parallel-stacked bilayer MoS2 along the AbA BcB → AbA CaC sliding path, biaxial strain of +4%, stacking sequence read from the bottom up, capital letters denote anions
functional: r²SCAN+rVV10
remark: this method missed its lab check
FK-model width of a shear domain boundary: 3.56 nm

two-quintuple-layer α-In2Se3 slab (tetrahedral sides away from the van der Waals gap) during interlayer slip from AbBcA-BaCcB to AbBcA-CbAaC, 1 GPa pressure applied perpendicular to the layers, first letter is the lowest site, anion sites in capitals
functional: DFT-LDA
remark: the same calculation in r2SCAN+rVV10 missed its lab check; a layer's own planes slip at some shifts, so it may keep its form only by symmetry
FK-model width of a shear domain boundary: 2.50 nm

parallel BN bilayer along the Ab Bc → Ab Ca sliding path, biaxial strain of -2%, stacking sequence read from the bottom up, capital letters denote anions
functional: rev-vdW-DF2
remark: the same calculation in r2SCAN+rVV10 missed its lab check; sensitive to the choice of valence shells
FK-model width of a shear domain boundary: 7.17 nm

stack of two antiparallel PtSe2 monolayers slipping from the AbC AcB to the AbC BaC stacking sequence, stacking sequence read from the bottom up, capital letters denote anions
functional: rev-vdW-DF2
remark: the same calculation in r2SCAN+rVV10 missed its lab check; sensitive to the choice of valence shells
FK-model width of a shear domain boundary: 2.70 nm

a parallel bilayer of H-MoTe2 sliding from AbA BcB to AbA CaC stacking, sites lettered from the bottom, anions in capitals
functional: r²SCAN+rVV10
remark: this method missed its lab check
FK-model width of a shear domain boundary: 3.66 nm

parallel-stacked bilayer MoSe2 along the AbA BcB → AbA CaC sliding path, biaxial strain of -1%, stacking sequence read from the bottom up, capital letters denote anions
functional: optB86b-vdW
remark: the same calculation in r2SCAN+rVV10 missed its lab check; sensitive to the choice of valence shells
FK-model width of a shear domain boundary: 3.97 nm

parallel-stacked bilayer WS2 along the AbA BcB → AbA CaC sliding path, biaxial strain of -4%, stacking sequence read from the bottom up, capital letters denote anions
functional: DFT-LDA
remark: the same calculation in r2SCAN+rVV10 missed its lab check
FK-model width of a shear domain boundary: 4.68 nm

stack of two antiparallel ZrSe2 monolayers slipping from the AbC AcB to the AbC BaC stacking sequence, biaxial strain of +4%, stacking sequence read from the bottom up, capital letters denote anions
functional: rev-vdW-DF2
remark: the same calculation in r2SCAN+rVV10 missed its lab check; sensitive to the choice of valence shells
FK-model width of a shear domain boundary: 4.17 nm

stack of two antiparallel SnSe2 monolayers slipping from the AbC AcB to the AbC BaC stacking sequence, biaxial strain of -2%, stacking sequence read from the bottom up, capital letters denote anions
functional: optB86b-vdW
remark: the same calculation in r2SCAN+rVV10 missed its lab check; sensitive to the choice of valence shells
FK-model width of a shear domain boundary: 3.36 nm

parallel InSe bilayer along the AbbA BccB → AbbA CaaC sliding path, biaxial strain of -4%, stacking sequence read from the bottom up, capital letters denote anions
functional: optB86b-vdW
remark: the same calculation in r2SCAN+rVV10 missed its lab check; sensitive to the choice of valence shells
FK-model width of a shear domain boundary: 3.81 nm

stack of two antiparallel HfS2 monolayers slipping from the AbC AcB to the AbC BaC stacking sequence, stacking sequence read from the bottom up, capital letters denote anions
functional: r²SCAN+rVV10
remark: this method missed its lab check
FK-model width of a shear domain boundary: 4.97 nm